Computed values

According to BLYP, Ga3N2Sb (space group R3) (remark: doubtful: it includes the strain energy of another functional's geometry) has an E_f of 0.10 eV/atom. At the DFT-LDA level, Cd3Zn2S2Te3 (space group Imm2) shows an E_f of -0.50 eV/atom. At the PET-MAD-S 1.6 (machine-learned potential) level, Hg4CdSe3STe (space group C222_1) shows an E_f of -0.33 eV/atom. According to PET-OMat-S (machine-learned potential), CuSc6TeSe (space group P-62c) has an E_f of -0.66 eV/atom. According to HSE06 hybrid DFT, PbBi2HfO6 (space group R3) has an E_f of -1.82 eV/atom. According to DFT (PBEsol), Pb2LiKS3 (space group Cm) has an E_f of -0.79 eV/atom. According to BEEF-vdW, Au4Ge (space group I4/m) has an E_f of 0.06 eV/atom. According to SCAN+rVV10, Ag2Pd5As (space group I4/mmm) (remark: doubtful: it includes the strain energy of another functional's geometry) has an E_f of -0.16 eV/atom. At the MACE-MPA-0 (machine-learned potential) level, Pb7Se6Te (space group R3m) shows an E_f of -0.39 eV/atom. According to r2SCAN+SOC, Ru5ZrSi4 (space group P4/mmm) (remark: doubtful: it includes the strain energy of another functional's geometry) has an E_f of -0.63 eV/atom. According to RPA@r2SCAN, Al4CuCo2 (space group R-3m) has an E_f of -0.34 eV/atom. At the r2SCAN meta-GGA level, CdGeTeO6 (space group P-31c) shows an E_f of -1.49 eV/atom.